Simulation summary

When BiGeTe$_3$ (space group #148) is calculated with r2SCAN meta-GGA, the mean atomic volume is 36 Å³ per atom.
We ran r2SCAN+U on K4Cu3O2(BO3) (space group Pmmn) and found that its mean atomic volume is 18 Å³ per atom.